Simulation summary

When a full inhibitor layer of chlorotrimethylsilane (bound by SiMe3Cl → SiC3H9* + Cl*) on bare TiN(100) slab (1.78 nm² periodic slab, molecular surface concentration 2.2 nm⁻²) is calculated with r²SCAN+rVV10 (remark: its electronic state is in doubt), the average silicon–titanium distance for the bonds that attach the adsorbate to the surface is 2.66 Å, the mean net Bader charge of the largest adsorbed fragment per molecule is -0.25 e and the inhibitor-induced change in the dipole moment of the cell, relative to the uninhibited surface, positive if its positive end points away from the surface is -1.74 e Å.